Task: estimate the r2SCAN+U result for LiCoAsO4 (Pnma) (element: Li).
Answer: average binding energy per Li atom 4.52 eV, average open-circuit voltage (OCV) for full lithium removal 4.52 V, volume expansion on Li insertion, relative to the empty host 4.9 %, energy above competing phases after complete Li removal 95 meV/atom and V_avg for complete Li removal 4.52 V